Calculated properties

TiTaCoRuAl4 (Pmm2); PET-OMat-S (machine-learned potential); mean atomic volume 15.3 A^3/atom
La4O (Pm-3m), point defect F_{O}, doped with 25% fluorine; DFT (PBEsol); average DOS within approximately ±0.4 eV of the Fermi level 1.071 states/eV per atom
Y4AsTe3 (I4/mmm), (100) facet, film 6.0 angstroms in thickness; DFT (r2SCAN) (remark: doubtful); average DOS within approximately ±0.2 eV of the Fermi level 0.469 states/eV per atom
Ba3NiRu2Ir3Sb5As (P1); hybrid DFT (HSE06) (remark: doubtful: it includes the strain energy of another functional's geometry); Ba3NiRu2Ir3As6–Ba3NiRu2Ir3Sb6 mixing energy (F222 endmembers as reference) 4.825 meV/atom
TaW3S4Se4 (Cm), point defect Sb_{Se} (site 1 of 4), doped with 25% antimony; rVV10; average DOS within approximately ±0.4 eV of the Fermi level 0.265 states/eV per atom
TaPt8 (I4/mmm), (110) facet, film 17.7 angstroms in thickness; r²SCAN+SOC; vacuum work function 5.36 eV
La3Rh2AgIn3 (P31m), neutral point defect Rh_{La}, 27-atom supercell; HSEsol (remark: doubtful: the average over energy may be far from the value at the Fermi level itself, and can even change the other way); average DOS within approximately ±0.4 eV of the Fermi level 0.487 states/eV per atom
TiAl2 (I4/mmm), point defect Pb_{Al}, 1/18 substitution; DFT (r2SCAN); substitutional energy 1.72 eV
PtTe5 (Cmmm), (100) facet, film 6.2 angstroms in thickness; PET-MAD-S 1.6 (machine-learned potential); γ_surf 0.58 J m-2
Sc3CrS6 (R-3), point defect Br_{S}, doped with 4.17% bromine; PBEsol+DMFT; max. long-lived d moment (PM state) 3.835 μ_B; largest instantaneous d-shell magnetic moment 3.958 μ_B
α-As2Te3 (C2/m); r²SCAN+D3(BJ); average distance d_avg from Te to the 3 nearest atoms 2.819 angstrom
Ni4Al (Imma), (001) facet, film 11.9 angstroms in thickness; hybrid DFT (HSE06) (remark: doubtful: it includes the strain energy of another functional's geometry); γ_surf 1.77 J m-2